First-principles data

LDA run on intermetallic Rh₃Ni₄ in I4/mmm, tetragonal, (101) surface, 7.8 Å film finished: net spin moment = 0.55 μ_B/atom
r2SCAN+rVV10 run on intermetallic HfNbMnCo in F-43m, cubic finished: net spin moment = 0.29 μ_B/atom
r2SCAN run on intermetallic Fe₃Co₂ in P4/mmm, tetragonal, (110) surface, 7.9 Å film finished: net spin moment = 2.45 μ_B/atom
PBEsol run on Cr₂ZnC (chromium zinc carbide) in R-3m, rhombohedral, (11-20) surface, 7.0 Å film finished: net spin moment = 0.43 μ_B/atom
HSE06 run on Ti₄CrAlC₂ (titanium chromium aluminum carbide) in P-6m2, hexagonal finished: net spin moment = 0.28 μ_B/atom
PBEsol run on intermetallic Co₄PdNi₃ in C2/m, monoclinic finished: net spin moment = 1.11 μ_B/atom
HISS run on Fe₄CoSi (iron cobalt silicide) in P4/mmm, tetragonal, (110) surface, 7.9 Å film finished: net spin moment = 2.19 μ_B/atom
LDA run on intermetallic Ti₃Pd₄In₂ in P-3m1, trigonal, (10-10) surface, 7.7 Å film finished: net spin moment = 0.10 μ_B/atom
HSE06 run on CrMnSe₄ (chromium manganese selenide) in P2/m, monoclinic, 2D sheet, 2 layers finished: net spin moment = 0.87 μ_B/atom
r2SCAN run on SrNiF4, (010) film, about 7 Å thick (on the ordered crystal's own axes), with Cl for the outermost F finished: net spin moment = 0.33 μ_B/atom
HSE06 run on Rb₂RhCo₂S₄ (rubidium rhodium cobalt sulfide) in Fmmm, orthorhombic finished: net spin moment = 0.33 μ_B/atom
r2SCAN run on intermetallic FeIrGa in P-62m, hexagonal, (10-10) surface, 16.4 Å film finished: net spin moment = 1.17 μ_B/atom
r2SCAN run on TbIr₂Ge₂ (terbium iridium germanide) in P4/nmm, tetragonal finished: net spin moment = 1.22 μ_B/atom
HSE06 run on intermetallic NiPt in I4₁/amd, tetragonal, (001) surface, 3.8 Å film finished: net spin moment = 0.73 μ_B/atom
PBEsol run on MnAl₂Ge (manganese aluminum germanide) in Cmcm, orthorhombic, (001) surface, 15.7 Å film finished: net spin moment = 0.10 μ_B/atom
optPBE-vdW run on intermetallic MnCo₄Al₅ in P4/mmm, tetragonal finished: net spin moment = 0.17 μ_B/atom